DFT results

| formula | symmetry | system | theory | result | observed |
|---|---|---|---|---|---|
| y-yttrium disilicate | - | - | HSE06 | computed minimum direct band gap 7.18 eV; computed fundamental gap including spin–orbit effects 7.07 eV | - |
| AuGe2Si21O48 | C2, #5 | - | r2SCAN | V/N 13.1 Å3/atom | - |
| CuSbS2 (copper antimony disulfide) | Pnma, #62 | - | HSE06 | computed VBM–CBM gap 1.65 eV | band gap = 1.5 eV (approximate) |
| MgCdSn2P4 | I-4 | - | DD-r2SCANH with spin-orbit coupling | computed VBM–CBM gap 1.87 eV | - |
| Fe6Ge2Si(11-21) slab | P-62m, #189 | - | RPBE | Ead of O using RPBE -0.12 eV; Ead of C using RPBE 1.91 eV; RPBE adsorption energy of C relative to that of O 2.03 eV | - |
| Zr3PtC | Cmcm | (010) surface | r2SCAN+rVV10 | surface energy 2.37 J/m² | - |
| Ba3TaAs3O | Pnma, #62 | vanadium dopant on a tantalum site | r2SCAN+rVV10, against HSE06's band edges | acceptor ionization energy 1.42 eV; distance of the deepest charge transition level from the closer band edge 0.22 eV | - |
| Ta | Im-3m | (100) surface | r2SCAN | surface energy 2.67 J/m² | Ta (bcc, Im-3m): mean surface energy = 2.8 J/m² |